DFT results

[HSE06 ΔSCF on r2SCAN geometries] low quartz (O2Si), Sn replacing Si, charge 0, atom: Si with 4 O at 1.61 to 1.62 Å, 3.2 Å from the defect (remark: such values missed their lab check; the frozen core may make Si's shifts 10 to 20% too large): ΔE_B(Si 2p) relative to the perfect crystal = -0.24 eV